First-principles data

PBE+D4 gives CIn2O in P4/mmm, no. 123 (biaxial ε∥ = -1%, (001) plane) a mean Fermi velocity of 8.101 10⁵ m/s. revPBE gives InSn in C2/m, no. 12 (in the unit cell of AgIn) (remark: doubtful) a mean Fermi velocity of 14.12 10⁵ m/s. SCAN predicts that Bi2InTl in P4/mmm, no. 123 (remark: doubtful) has a mean Fermi velocity of 6.522 10⁵ m/s. GGA-PBEsol gives ZrN in P63/mmc (remark: doubtful) a mean Fermi velocity of 4.744 10⁵ m/s. SCAN gives ordered EuS0.5Te0.5 in R-3m, no. 166 a mean Fermi velocity of 1.640 10⁵ m/s and a largest spin moment on one atom of 6.632 μB. LDA predicts that TlGaBi2 in P4/mmm (remark: doubtful) has a mean Fermi velocity of 6.607 10⁵ m/s. GGA-PBE predicts that Nb3Sc in P2/m, no. 10 (remark: doubtful) has a mean Fermi velocity of 3.106 10⁵ m/s. vdW-DF-cx predicts that VP2 (vanadium diphosphide) in P6/mmm, no. 191 (remark: doubtful) has a mean Fermi velocity of 4.597 10⁵ m/s. GGA-PBEsol predicts that PtSiTi in F-43m, no. 216 has a mean Fermi velocity of 1.856 10⁵ m/s and a largest spin moment on one atom of 0.138 μB. PBEsol+D3(BJ) gives InGaSe2 in P4/mmm (remark: doubtful) a mean Fermi velocity of 8.453 10⁵ m/s. GGA-PBE predicts that L10 AuCu in P4/mmm, no. 123 (under 1.5 GPa pressure) (remark: doubtful) has a mean Fermi velocity of 10.98 10⁵ m/s. revTPSS predicts that bcc gold has a mean Fermi velocity of 14.17 10⁵ m/s, an elastic constant C11 of 166.7 GPa, an elastic constant C12 of 175.3 GPa and an elastic constant C44 of 80.04 GPa. r²SCAN predicts that MoSiC2 in P3m1 (+3% biaxial strain in the (10-10) plane, other dimensions held) has a mean Fermi velocity of 3.506 10⁵ m/s, an energy relative to the unstrained cell of 33.34 meV/atom and a mean in-plane stress, positive in tension of 14.30 GPa. GGA-PBE gives Mg2CoAg in P4/mmm a mean Fermi velocity of 4.346 10⁵ m/s. GGA-PBE predicts that ordered W0.5Mo0.5N in P3m1, no. 156 ((10-10) in-plane biaxial strain of +3%, no out-of-plane cell relaxation) (remark: doubtful: the k-mesh, or the interpolation on it, may be too coarse) has a mean Fermi velocity of 3.241 10⁵ m/s. GGA-PBEsol gives rocksalt europium monosulfide in Fm-3m, no. 225 (uniaxial strain ∥ [111]: +1.6%) a mean Fermi velocity of 1.475 10⁵ m/s and a largest spin moment on one atom of 6.752 μB.